First-principles data

With r2SCAN+U and HSE06, we obtain for beta-Co$_{2}$SiO$_{4}$ a vibrational frequency with the highest IR intensity of 877 cm⁻¹, a maximum IR mode intensity of 996 km/mol, a total IR intensity of 4902 km/mol and a highest polar LO phonon frequency of 999 cm⁻¹. With DFT (r2SCAN), we obtain for Ba4InTaO8 in Cmmm a vibrational frequency with the highest IR intensity of 315 cm⁻¹, a maximum IR mode intensity of 2784 km/mol, a total IR intensity of 12615 km/mol and a highest polar LO phonon frequency of 664 cm⁻¹. With DFT (r2SCAN), we obtain for scheelite-type NaReO$_{4}$ a vibrational frequency with the highest IR intensity of 912 cm⁻¹, a maximum IR mode intensity of 945 km/mol, a total IR intensity of 2091 km/mol and a highest polar LO phonon frequency of 968 cm⁻¹. Calculations on Sr$_{4}$HfZr$_{3}$O$_{12}$ in #2 with DFT (r2SCAN) yield a vibrational frequency with the highest IR intensity of 505 cm⁻¹, a maximum IR mode intensity of 2482 km/mol, a total IR intensity of 24704 km/mol and a highest polar LO phonon frequency of 708 cm⁻¹. With r2SCAN+rVV10 and r2SCAN, we obtain for Tl2B2Se7 in C2/c a vibrational frequency with the highest IR intensity of 626 cm⁻¹, a maximum IR mode intensity of 341 km/mol, a total IR intensity of 1143 km/mol and a highest polar LO phonon frequency of 658 cm⁻¹. Calculations on LaScGeO$_{5}$ in #15 with DFT (r2SCAN) yield a vibrational frequency with the highest IR intensity of 540 cm⁻¹, a maximum IR mode intensity of 1187 km/mol, a total IR intensity of 7141 km/mol and a highest polar LO phonon frequency of 794 cm⁻¹. With DFT (r2SCAN), we obtain for CdCN$_{2}$ in #166 a vibrational frequency with the highest IR intensity of 2041 cm⁻¹, a maximum IR mode intensity of 4649 km/mol, a total IR intensity of 5564 km/mol and a highest polar LO phonon frequency of 2218 cm⁻¹. Calculations on FeIn$_{2}$TeSe$_{3}$ in #1 with r2SCAN+rVV10 and PBEsol+U yield a vibrational frequency with the highest IR intensity of 218 cm⁻¹, a maximum IR mode intensity of 175 km/mol, a total IR intensity of 1089 km/mol and a highest polar LO phonon frequency of 240 cm⁻¹. Calculations on K$_{2}$TeI$_{6}$ in #14 with r2SCAN+rVV10 and r2SCAN yield a vibrational frequency with the highest IR intensity of 150 cm⁻¹, a maximum IR mode intensity of 223 km/mol, a total IR intensity of 1045 km/mol and a highest polar LO phonon frequency of 177 cm⁻¹. With r2SCAN+U and HSE06, we obtain for SrMn2F6 in P-31m a vibrational frequency with the highest IR intensity of 315 cm⁻¹, a maximum IR mode intensity of 1182 km/mol, a total IR intensity of 2058 km/mol and a highest polar LO phonon frequency of 464 cm⁻¹. Calculations on litharge (PbO) with r2SCAN+rVV10 and r2SCAN yield a vibrational frequency with the highest IR intensity of 254 cm⁻¹, a maximum IR mode intensity of 1341 km/mol, a total IR intensity of 1699 km/mol and a highest polar LO phonon frequency of 491 cm⁻¹. Calculations on Mn(AsF6)2 in I-42d with r2SCAN+U and HSE06 yield a vibrational frequency with the highest IR intensity of 595 cm⁻¹, a maximum IR mode intensity of 791 km/mol, a total IR intensity of 3277 km/mol and a highest polar LO phonon frequency of 778 cm⁻¹.